At the r2SCAN+rVV10 level, ScSbSe₂ in C2/m, No. 12 shows a net magnetization of 0.00 μ_B/atom.
At the r2SCAN+rVV10 level, Sc₃AsSe₆ in P6₃/mcm, No. 193 shows a net magnetization of 0.00 μ_B/atom.
At the r2SCAN+rVV10 level, Na₃AgPdPtSe₄ in Pmn2₁, No. 31 shows a net magnetization of 0.00 μ_B/atom.
At the r2SCAN+rVV10 level, platinum titanium fluoride (PtTiF₇) in C2/c, No. 15 shows a net magnetization of 0.00 μ_B/atom.
According to r2SCAN+rVV10, cobalt platinum sulfide (Co₂PtS₃) in P4̄m2, No. 115 has a net magnetization of 0.00 μ_B/atom.
At the DFT (r2SCAN) level, LaCo6Si6 in C2/m shows a net magnetization of 0.00 μ_B/atom.
According to HSE06+D3, scandium aluminum niobium telluride (ScAlNb₂Te₆) in P3̄m1, No. 164 has a net magnetization of 0.00 μ_B/atom.
According to r2SCAN+rVV10, niobium molybdenum manganese phosphide (NbMoMn₃P₅) in C222₁, No. 20 has a net magnetization of 0.00 μ_B/atom.
According to r2SCAN+rVV10, PtGaTaTe5 in P-3m1 (remark: the magnetic order is undecided) has a net magnetization of 0.00 μ_B/atom.
According to DFT (r2SCAN), intermetallic ScMgNi₅ in P3̄m1, No. 164 (remark: the magnetic order is undecided) has a net magnetization of 0.18 μ_B/atom.
At the r2SCAN+rVV10 level, BBi in C2/m, No. 12 (remark: the magnetic order is undecided) shows a net magnetization of 0.01 μ_B/atom.
According to DFT (r2SCAN), gallium boride (GaB) in Cccm, No. 66 has a net magnetization of 0.00 μ_B/atom.
According to DFT (r2SCAN), intermetallic Pd₃Au₈ in C2/m, No. 12 has a net magnetization of 0.00 μ_B/atom.
At the DFT-PBEsol level, intermetallic NiPd₃Cu₂ in P3̄m1, No. 164 shows a net magnetization of 0.22 μ_B/atom.
According to r2SCAN+rVV10, Si₂CO₆ in P2₁/c, No. 14 has a net magnetization of 0.00 μ_B/atom.
At the r2SCAN+rVV10 level, B₁₄Se₅ in Cmcm, No. 63 shows a net magnetization of 0.00 μ_B/atom.
According to r2SCAN+rVV10, Bi2IrO7 in C2/m has a net magnetization of 0.00 μ_B/atom.
According to r2SCAN+rVV10, NaBiSn2Te4 in P4/mmm has a net magnetization of 0.00 μ_B/atom.
According to DFT (r2SCAN), gallium ruthenium oxide (Ga₅RuO₄) in P4̄2m, No. 111 has a net magnetization of 0.00 μ_B/atom.
According to r2SCAN+rVV10, TaCO₄ in R3̄m, No. 166 has a net magnetization of 0.00 μ_B/atom.
At the DFT (r2SCAN) level, manganese nickel platinum silicide (Mn₂NiPtSi₂) in Pmc2₁, No. 26 shows a net magnetization of 1.06 μ_B/atom.
According to DFT (r2SCAN), intermetallic Co₆Be₇Al₃ in P4/mmm, No. 123 has a net magnetization of 0.00 μ_B/atom.
According to DFT (r2SCAN), RbCuHfS3 in Cmcm has a net magnetization of 0.00 μ_B/atom.
According to r2SCAN+rVV10, Co₅SiP₂ in P3, No. 143 (remark: the magnetic order is undecided) has a net magnetization of 0.06 μ_B/atom.